Simulation summary

We ran LDA on NaIrS2(11-20) [P-3m1, No. 164] (5.4 Å thick film) (remark: doubtful: it includes the strain energy of another functional's geometry) and found that its surface energy per unit area is 1.41 J m-2.